We ran r2SCAN shifted to the HSE06 gap on scheelite-type lutetium orthovanadate (space group I4<sub>1</sub>/a) and found that its direct absorption edge (α = 1 μm⁻¹) is 4.40 eV, its calculated E<sub>onset</sub> − E<sub>g</sub> is 0.22 eV, its direct absorption edge (α = 10 μm⁻¹) is 4.73 eV, its α<sub>dir</sub>(589 nm) is 0.00 per μm and its theoretical maximum power conversion efficiency of a 0.5 μm thick solar cell from direct absorption is 0.0 %.

We ran r2SCAN+U shifted to the HSE06 gap on MnCrP<sub>2</sub>O<sub>8</sub> (space group P1) and found that its direct absorption edge (α = 1 μm⁻¹) is 2.82 eV, its calculated E<sub>onset</sub> − E<sub>g</sub> is 0.06 eV, its direct absorption edge (α = 10 μm⁻¹) is 3.16 eV, its α<sub>dir</sub>(589 nm) is 0.00 per μm and its theoretical maximum power conversion efficiency of a 0.5 μm thick solar cell from direct absorption is 6.6 %.

We ran r2SCAN+rVV10 shifted to the HSE06 gap on Mg<sub>3</sub>Si<sub>4</sub>O<sub>12</sub> (space group Cc) and found that its direct absorption edge (α = 1 μm⁻¹) is 5.66 eV, its calculated E<sub>onset</sub> − E<sub>g</sub> is 0.14 eV, its direct absorption edge (α = 10 μm⁻¹) is 8.94 eV, its α<sub>dir</sub>(589 nm) is 0.00 per μm and its theoretical maximum power conversion efficiency of a 0.5 μm thick solar cell from direct absorption is 0.0 %.

We ran r2SCAN+rVV10 shifted to the HSE06 gap on Rb6ZnCl8 (space group R-3) and found that its direct absorption edge (α = 1 μm⁻¹) is 5.79 eV, its calculated E<sub>onset</sub> − E<sub>g</sub> is 0.04 eV, its direct absorption edge (α = 10 μm⁻¹) is 6.27 eV, its α<sub>dir</sub>(589 nm) is 0.00 per μm and its theoretical maximum power conversion efficiency of a 0.5 μm thick solar cell from direct absorption is 0.0 %.